{"formula": "P dopant occupying Si site 1 in layer 1 of an amorphous Ti0.33(Si,Ge)0.67 contact to Si0.5Ge0.5 (2 Ge and 2 Si nearest neighbors, sample 2)", "xc": "HSE06 (VASP, unrelaxed, k points: 2, spin: True)", "ΔE_seg (bulk reference) [eV]": -0.99, "n-SBH change [eV]": -0.369}
{"formula": "a-Ti0.50(Si,Ge)0.50/Si0.5Ge0.5 contact sample #3 with As_Ge at film site #3 (5 Ti + 2 Ge coordination)", "xc": "HSE06 + SOC", "ΔE_seg (bulk reference) [eV]": -1.61, "n-SBH change [eV]": 0.148}
{"formula": "substitutional B on Ge site 3 (5 Ti, 1 Ge and 1 Si neighbors) in the amorphous Ti0.50(Si,Ge)0.50 contact film on Si0.5Ge0.5 (sample 13)", "xc": "HSE06 + SOC", "ΔE_seg (bulk reference) [eV]": -1.08, "n-SBH change [eV]": -0.151}
{"formula": "As-on-Si defect in atomic layer 4 (site 4, next to 4 Si atoms) of the Si/amorphous Ti0.50Si0.50 junction, sample 15", "xc": "HSE06 + SOC", "ΔE_seg (bulk reference) [eV]": -0.61, "n-SBH change [eV]": -0.817}
{"formula": "B-for-Si substitution in layer 2 of a-Ti0.50Si0.50/Si interface sample 16 (site 2, NN: 1 Ti + 3 Si)", "xc": "r²SCAN (VASP, relaxed, k points: 4)", "ΔE_seg (bulk reference) [eV]": -0.48, "n-SBH change [eV]": 0.126, "volume increase due to the dopant [Å^3]": -13.0}
{"formula": "Ga for Si in plane 5 (site 1, with 1 Ge and 3 Si as neighbours) at a contact of amorphous Ti0.33(Si,Ge)0.67 on Si0.5Ge0.5, sample 4", "xc": "r²SCAN (VASP, unrelaxed, k points: 4)", "ΔE_seg (bulk reference) [eV]": -0.2, "n-SBH change [eV]": 0.877}
{"formula": "S_Si in the amorphous layer of the a-Ti0.50(Si,Ge)0.50/Si0.5Ge0.5 contact (wide sample 6, site 1, neighbors: 3 Ge + 1 Si)", "xc": "r²SCAN (VASP, unrelaxed, cutoff ev: 500, datasets: semicore)", "ΔE_seg (bulk reference) [eV]": -1.69, "n-SBH change [eV]": -0.297}